DFT results

orthorhombic Ag₃SbS₄ in Pmn2₁; r²SCAN; volume 24.2 Å³/atom